[HSE06 ΔSCF on r²SCAN+rVV10 geometries] amorphous SiO2 with 4.1 OH per nm², Cl atom (in Cl3Si2; bonded to Si; one of 3 alike) of the adsorbed product of the step O-H* + (O)2Si(SiCl3)Cl* → (O)3Si(SiCl3)* + HCl (earlier: Si2Cl6 binds at O-H and loses Cl as HCl, then the grafted group loses Cl as HCl to another O-H; SiCl3 = trichlorosilyl), coverage 0.69 per nm² (remark: its lab check passed, but had no case like this; one small patch, and a learned potential made the glass; the surface is metastable, as it has a lower form; the product may have lower forms): core-level Cl 2p3/2 binding energy (from the vacuum level of the adsorbate-free surface, calibrated to one measured line) = 205.91 eV
[PBEsol ΔSCF on r²SCAN+rVV10 geometries] uncovered (0001) face of ruthenium, Cl atom (bonded to Mo, and to 2 Ru of the surface; one of 2 alike) of intact adsorbed MoO2Cl2, surface coverage 0.99 nm⁻² (remark: its lab check passed, but had no case like this; partly dissociated, with a bond stretched by over 18%; at best metastable, as a reacted form is lower): core-level Cl 2p3/2 binding energy (from the Fermi level, calibrated to one measured line) = 198.84 eV
[PBEsol ΔSCF on r²SCAN+rVV10 geometries] a-Al2O3 functionalized with OH at 7.2 groups/nm², Cl atom (bonded to Ta; accepting an H bond from O; one of 4 alike) of intact adsorbed TaCl5, surface coverage 0.90 nm⁻² (remark: its lab check passed, but had no case like this; one small patch, and a learned potential made the glass; the surface is metastable, as it has a lower form; a bond of the surface opens): core-level Cl 2p3/2 binding energy (from the vacuum level of the adsorbate-free surface, calibrated to one measured line) = 203.27 eV
[r²SCAN ΔSCF on r²SCAN+rVV10 geometries] bare RuAl(110), Cl atom (bonded to Al and 2 Ru of the surface; one of 2 alike) of reacted WCl5 (split into Cl3W (on Al and Ru) and 2 × Cl (on Al and Ru)), coverage 1.00 per nm² (remark: its lab check passed, but had no case like this; other products may be lower): core-level Cl 2p3/2 binding energy (from the Fermi level, calibrated to one measured line) = 198.88 eV
[HSE06 ΔSCF on r²SCAN+rVV10 geometries] (NH2 + H)/Si(100)-(2×1) (one pair per dimer, all NH2 on one side of the row), Cl atom (bonded to B; one of 3 alike) of intact adsorbed BCl3, surface coverage 0.85 nm⁻² (remark: its lab check passed, but had no case like this): core-level Cl 2p3/2 binding energy (from the vacuum level of the adsorbate-free surface, calibrated to one measured line) = 203.45 eV
[PBEsol ΔSCF on r²SCAN+rVV10 geometries] Ir(111), with a quarter layer of O in fcc hollows (2×2), Cl atom (in Cl2P; bonded to P, and to Ir of the surface) of reacted PCl3 (split into Cl2P (on Ir and O) and Cl (on Ir)), coverage 0.98 per nm² (remark: its lab check passed, but had no case like this; other products may be lower): core-level Cl 2p3/2 binding energy (from the Fermi level, calibrated to one measured line) = 198.93 eV
[r²SCAN ΔSCF on r²SCAN+rVV10 geometries] bare, unpassivated (-111) surface of the monoclinic polymorph of HfO2, Cl atom (in Cl4Si2; bonded to Si; one of 2 alike) of reacted Si2Cl6 (split into Cl4Si2 (on Hf and O) and 2 × Cl (on Hf)), surface coverage 0.76 nm⁻² (remark: its lab check passed, but had no case like this; other products may be lower): core-level Cl 2p3/2 binding energy (from the vacuum level of the adsorbate-free surface, calibrated to one measured line) = 205.56 eV
[RPBE ΔSCF on r²SCAN+rVV10 geometries] clean NiSi(010) surface (indexed in Pnma with b as the shortest axis), Cl atom (bonded to Si; one of 5 alike) of intact adsorbed Si2Cl6, surface coverage 0.89 nm⁻² (remark: its lab check passed, but had no case like this; the thin slab distorts; the surface is metastable, as it has a lower form; at best metastable, as a reacted form is lower; a charge-transfer final state, so the main line may lie higher): core-level Cl 2p3/2 binding energy (from the Fermi level, calibrated to one measured line) = 200.62 eV